Simulation summary

Crystal & Space group & Case & Functional & Remark & Result \\
\hline
wolframite-type ScTaO4 & - & Au_Sc center, 1 of 4 replaced & TASK & - & net spin moment of the cell 2 μB; largest spin moment on one atom 0.963 μB \\
Ir7Ni & Fm-3m, No. 225 & Pt_Ni center, 1 of 4 replaced & HSE06 hybrid DFT & doubtful & net spin moment of the cell 9.412 μB; largest spin moment on one atom 1.323 μB \\
ZnB2CrO6 & R-3, No. 148 & neutral V_B center, 40-atom supercell & HSEsol & - & net spin moment of the cell 5 μB; largest spin moment on one atom 1.858 μB \\
Ba2ScAsO6 & Fm-3m, No. 225 & N_O center, 1 of 24 replaced & DFT (PBEsol) & - & net spin moment of the cell 1 μB; largest spin moment on one atom 0.538 μB \\
β-SeO2 & - & Ir_Se center (site 2 of 2), 1 of 8 replaced & r²SCAN+rVV10 & - & net spin moment of the cell 1 μB; largest spin moment on one atom 0.361 μB \\
ordered Sc0.5Al0.5N & Pm, No. 6 & neutral V_Al center (site 4 of 4), 32-atom supercell & r2SCAN meta-GGA & - & net spin moment of the cell 3 μB; largest spin moment on one atom 0.593 μB \\
Na2YAgI6 & R3, No. 146 & neutral Na_i center, 30-atom supercell & vdW-DF2 & doubtful: the moment doesn't fit the electron count, so bands are partly filled on this k-mesh & net spin moment of the cell 0.621 μB; largest spin moment on one atom 0.101 μB \\
ordered InSe0.75S0.25 & Imm2, No. 44 & Sb_Se center (site 1 of 3), 1 of 12 replaced & r²SCAN+D3(BJ) & - & net spin moment of the cell 0.926 μB; largest spin moment on one atom 0.223 μB \\
La4Ti3O12 & R-3 & Sn substituting for La (6-fold site), 1 in 8 & optPBE-vdW & - & net spin moment of the cell 1 μB; largest spin moment on one atom 0.308 μB \\
orthorhombic ZnGeN2 & Pna21 & V substituting for Ge, 1 in 8 & LDA+U & - & net spin moment of the cell 1 μB; largest spin moment on one atom 1.000 μB \\
K5F4Cl & R-3m, No. 166 & neutral V_Cl center, 40-atom supercell & DFT (PBEsol) & - & net spin moment of the cell 0.925 μB; largest spin moment on one atom 0.016 μB \\
MnVP2O8F2 & P-1 & neutral F vacancy, 28-atom cell & r²SCAN+rVV10 & - & net spin moment of the cell 9 μB; largest spin moment on one atom 3.401 μB \\
CdHgZn6Se8 & P-42m & Sb substituting for Zn (site 1 of 3), 16.7% Sb & r2SCAN meta-GGA & - & net spin moment of the cell 0.960 μB; largest spin moment on one atom 0.350 μB \\
CrAsSe & Pca21, No. 29 & neutral V_Cr center, 24-atom supercell & DFT (PBEsol) & - & net spin moment of the cell 18 μB; largest spin moment on one atom 2.860 μB \\
BaLaF5 & C2/c, No. 15 & Y_Ba center, 1 of 6 replaced & r²SCAN+D3(BJ) & - & net spin moment of the cell 1 μB; largest spin moment on one atom 0.090 μB \\
trirutile-type NiTa2O6 & - & Mn_Ta center, 1 of 8 replaced & HSE06 hybrid DFT & doubtful & net spin moment of the cell 10 μB \\
CaTeO4 & Pbcn, No. 60 & N_O center (next to 2 Te), 1 of 32 replaced & DFT (PBEsol) & - & net spin moment of the cell 1 μB; largest spin moment on one atom 0.649 μB \\
Ti3Au2In & P4/mmm, No. 123 & neutral Ti_In center, 24-atom supercell & AM05 & doubtful & net spin moment of the cell 0.012 μB \\
CsClF2 & C2/m & neutral Cl interstitial, 32-atom cell & DFT-LDA & - & net spin moment of the cell 1 μB; largest spin moment on one atom 0.585 μB \\
cubic Laves phase UIr2 & - & La_U center, 1 of 8 replaced & SOGGA & doubtful & net spin moment of the cell 7.607 μB \\
TiAl2Br8 & C2/c, No. 15 & Si_Al center, 1 of 8 replaced & r²SCAN+D3(BJ) & - & net spin moment of the cell 7 μB; largest spin moment on one atom 1.684 μB \\
ordered HfS0.75Se1.25 & P3m1, No. 156 & Sb_Se center (site 4 of 5), 1 of 20 replaced & r²SCAN+D3(BJ) & doubtful: the moment doesn't fit the electron count, so bands are partly filled on this k-mesh & net spin moment of the cell 0.556 μB; largest spin moment on one atom 0.191 μB \\
BaBi2F12 & P-1, No. 2 & neutral V_F center (site 3 of 6), 30-atom supercell & SCAN+rVV10 & - & net spin moment of the cell 1 μB; largest spin moment on one atom 0.242 μB \\
monoclinic LaTaO4 & P21/c, No. 14 & Ba_La center, 1 of 4 replaced & DFT (PBEsol) & - & net spin moment of the cell 1 μB; largest spin moment on one atom 0.138 μB \\
ordered In0.125Ga0.75Al0.125N & F-43m, No. 216 & neutral V_N center (next to 1 Al and 3 Ga), 32-atom supercell & EV93 & doubtful: the moment doesn't fit the electron count, so bands are partly filled on this k-mesh & net spin moment of the cell 0.774 μB; largest spin moment on one atom 0.112 μB \\
Cd2Ge2PAs3 & C2 & Si substituting for As (site 1 of 2), 1 in 12 & r2SCAN meta-GGA & doubtful: the moment doesn't fit the electron count, so bands are partly filled on this k-mesh & net spin moment of the cell 0.889 μB; largest spin moment on one atom 0.152 μB \\
2H-BaNiO3 & - & Cd_Ni center, 1 of 6 replaced & vdW-DF & - & net spin moment of the cell 1.99 μB; largest spin moment on one atom 0.230 μB \\
HfBr2I2 & P2/c, No. 13 & neutral V_Br center, 30-atom supercell & HLE17 & - & net spin moment of the cell 1.004 μB; largest spin moment on one atom 0.462 μB \\
LaTiNbO6 & C2 & F substituting for O (site 2 of 6), 1 in 24 & r2SCAN meta-GGA & - & net spin moment of the cell 1 μB; largest spin moment on one atom 0.366 μB \\
BiNiF6 & R-3, No. 148 & Cd_Ni center, 1 of 4 replaced & HSE06 hybrid DFT & doubtful & net spin moment of the cell 2 μB \\
La2PbI2 & R-3m, No. 166 & neutral V_La center, 35-atom supercell & r²SCAN+rVV10 & - & net spin moment of the cell 1 μB; largest spin moment on one atom 0.128 μB \\
BaBS3 & P1 & neutral B vacancy (site 2 of 2), 30-atom cell & r2SCAN meta-GGA & - & net spin moment of the cell 1 μB; largest spin moment on one atom 0.695 μB \\